Sr2HfTiO6 [P21/c, no. 14] by the study of doping limits (r²SCAN, against HSE06's band edges) -> VBM-referenced Fermi energy at the hole-doping limit 1.08 eV, n-type doping limit below the CBM -0.56 eV